Within HSE06 ΔSCF on r²SCAN geometries, F on O's site next to Ti on Hf's site in HfZrO4 (Pc) (polar orthorhombic phase, Hf and Zr in alternate (001) planes, charge +1, on the O site with 2 Hf at 2.04 to 2.13 Å and 1 Zr at 2.17 Å, atom: Ti with 6 O at 1.87 to 2.25 Å and 1 F at 2.34 Å, part of the defect) (remark: such values missed their lab check, which had only other elements) is found to have a Ti 2p XPS chemical shift vs. Ti on the Hf site (q = 0) of 0.16 eV.
Within PBEsol ΔSCF on r²SCAN geometries, a Ti atom (bonded to 6 N at 1.77 to 2.41 Å; bonded to the added N; in the electrode's outer plane) at N on O's site (1.9 Å into the amorphous Al2O3 from the electrode's outer plane) in a stack of amorphous Al2O3 between TiN(001) electrodes with 5.2 more O per nm² (remark: atoms' shifts narrowly missed their lab check; one small model of the interface; the stack has a lower, rebuilt form) is found to have a defect-induced shift in the Ti 2p binding energy of the same atom of -0.51 eV, a Ti 2p initial-state shift referenced to the same atom without the defect of -1.03 eV and a final-state term of ΔEB(Ti 2p) relative to the same atom in the defect-free model of 0.52 eV.